Crystal; Space group; System; Method; Remark; Result
MnFe8Pt3; P2/m, No. 10; Pb incorporated on the Pt sublattice (Pb_Pt) (next to 11 Fe and 1 Mn), 1 out of 6; MACE-MPA-0 (machine-learned potential); not the ground state; substitution energy 2.14 eV
CsLa2CuSe4; Cmcm, No. 63; Sb incorporated on the Se sublattice (Sb_Se) (next to 1 Cu), 1 out of 16; HSE06 hybrid DFT; -; "calculated energy gap between occupied and unoccupied states 0.712 eV; total magnetic moment per cell 1 μ_B; largest local magnetic moment (spin contribution) 0.271 μ_B"